Within r2SCAN, hexagonal MgRuY in P6̄2m is found to have a n(Y 4d) per atom summed over filled states of 2.1, a centre of gravity of the occupied Y 4d states with respect to the Fermi energy of -1.81 eV, a n(Ru 4d) per atom summed over filled states of 7.9 and a centre of gravity of the occupied Ru 4d states with respect to the Fermi energy of -1.36 eV.
tetragonal CuTe₄Y₅ in I4/m was studied in r²SCAN+rVV10, where its n(Te 5p) per atom summed over filled states equals 4.5 and its centre of gravity of the occupied Te 5p states with respect to the Fermi energy equals -4.11 eV.
Within r²SCAN+rVV10, monoclinic Bi₃SbSc₄ in P2/c is found to have a n(Sc 3d) per atom summed over filled states of 1.8, a centre of gravity of the occupied Sc 3d states with respect to the Fermi energy of -2.15 eV, a n(Bi 6s) per atom summed over filled states of 1.7, a centre of gravity of the occupied Bi 6s states with respect to the Fermi energy of -11.05 eV, a n(Bi 6p) per atom summed over filled states of 4.0 and a centre of gravity of the occupied Bi 6p states with respect to the Fermi energy of -2.52 eV.
orthorhombic Al₅GaV₆ in Immm was studied in r2SCAN, where its n(Al 3p) per atom summed over filled states equals 2.4 and its centre of gravity of the occupied Al 3p states with respect to the Fermi energy equals -3.91 eV.
Within r2SCAN, Pb3Yb4O12 in P-1 is found to have a n(Yb 4f) per atom summed over filled states of 13.1, an Yb 4f-band center vs. VBM (occupied states) of -1.33 eV, a n(O 2p) per atom summed over filled states of 4.9 and an O 2p-band center vs. VBM (occupied states) of -2.37 eV.
CoPd2Te2 in Ibam was studied in r2SCAN, where its n(Te 5p) per atom summed over filled states equals 4.1 and its centre of gravity of the occupied Te 5p states with respect to the Fermi energy equals -4.66 eV.
triclinic C₃₂H₂₈Co₃N₆O₁₀ in P1̄ was studied in r²SCAN+rVV10, where its n(C 2p) per atom summed over filled states equals 2.5, its C 2p-band center vs. VBM (occupied states) equals -6.37 eV, its n(O 2p) per atom summed over filled states equals 4.8 and its O 2p-band center vs. VBM (occupied states) equals -4.96 eV.
monoclinic Cl₂I₄PtRb₂ in C2/m was studied in r²SCAN+rVV10, where its n(Rb 4p) per atom summed over filled states equals 6.0, its Rb 4p-band center vs. VBM (occupied states) equals -10.03 eV, its n(Pt 5d) per atom summed over filled states equals 8.4, its Pt 5d-band center vs. VBM (occupied states) equals -3.79 eV, its n(I 5p) per atom summed over filled states equals 5.3 and its I 5p-band center vs. VBM (occupied states) equals -1.69 eV.